Calculated properties

Compound	Space group	Case	Theory	Energy relative to the unstrained cell [meV/atom]	Uniaxial stress, positive in tension [GPa]
tetragonal Ge2N4Si	I-42d	uniaxially strained by +2% along [001]	PET-OMAD-S (machine-learned potential)	2.269	3.488